DFT results

GdO16V4Y3 [#21] by HSE06 → theoretical electronic band gap Eg with SOC included 4.48 eV